At the transition-state theory on HSE06-D3(BJ)//r²SCAN+rVV10 level, the reaction C8H17S* + H2O → OctSH + OH* at a full inhibitor layer of 1-octanethiol (bound by OctSH + OH* → C8H17S* + H2O; 4.2 per nm²) on amorphous HfO2 with 6.7 OH per nm² (1.19 nm² cell, gas at 10 Pa) (remark: r2SCAN+rVV10 missed its lab check on layers' densities and losses; one patch of a glass that a learned potential made; the loss may only thin the layer) shows a log10 of the net rate per site in s⁻¹ at 150 °C, ignoring competing reactions of 1.9, a log10 of the net rate per site in s⁻¹ at 250 °C, ignoring competing reactions of 1.9, a log10 of the net rate per site in s⁻¹ at 350 °C, ignoring competing reactions of 1.7 and a log10 of the net rate per site in s⁻¹ at 450 °C, ignoring competing reactions of 1.5.